DFT results

CuLaGe2 [Cmcm], elements: Cu and Ge / r²SCAN / lowest E_f(Cu_Ge + Ge_Cu) 0.69 eV